Simulation summary

Task: estimate the r2SCAN+U result for Br6 Ca1 K1 U1 [P-31c, trigonal].
Answer: nearest-neighbour bond length d(Ca–Br) 2.90 Å, nearest-neighbour bond length d(U–Br) 2.93 Å and nearest-neighbour bond length d(K–Br) 3.32 Å